DFT results

With PBE0-D3(BJ), we obtain for the gas-phase reaction Al(C2H5)2Br → AlH(C2H5)Br + C2H4 a size of the transition state's single imaginary frequency of 639 cm⁻¹, a d(C–H) at the transition state for the bond being cleaved of 1.749 Å, a d(Al–C) at the transition state for the bond being cleaved of 2.124 Å and a forming Al-H bond distance at the TS of 1.66 Å. With PBE0-D3(BJ), we obtain for the gas-phase reaction Si(nPr)Cl3 + HF → SiFCl3 + C3H8 a size of the imaginary frequency along the reaction coordinate at the transition state of 927 cm⁻¹, a r‡(F···H), breaking of 1.229 Å, a r‡(Si···C), breaking of 2.085 Å, a transition-state C-H bond length (bond being formed) of 1.307 Å and a transition-state Si-F bond length (bond being formed) of 1.869 Å. With PBE0-D3(BJ), we obtain for the gas-phase reaction Zn(tBu)Cl → ZnHCl + Me2C=CH2 a size of the imaginary frequency along the reaction coordinate at the transition state of 940 cm⁻¹, a r‡(C···H), breaking of 1.639 Å, a r‡(Zn···C), breaking of 2.060 Å and a transition-state Zn-H bond length (bond being formed) of 1.674 Å. Calculations on the gas-phase reaction AlH(CH3)2 → AlH(CH2) + CH4 with PBE0-D3(BJ) yield a size of the transition state's single imaginary frequency of 1371 cm⁻¹, a d(C–H) at the transition state for the bond being cleaved of 1.649 Å, a d(Al–C) at the transition state for the bond being cleaved of 2.178 Å and a forming C-H bond distance at the TS of 1.361 Å.